{"formula": "BiTe", "sg": "F-43m", "xc": "PET-MAD-S 1.6 (machine-learned potential)", "remark": "doubtful: it includes the strain energy of another functional's geometry", "relative energy E_rel (reference: P-3m1 structure) [meV atom⁻¹]": 545.5}
{"formula": "Be2BVO6", "sg": "R3", "xc": "DFT (PBEsol)", "computed direct gap E_g,dir [eV]": 3.059}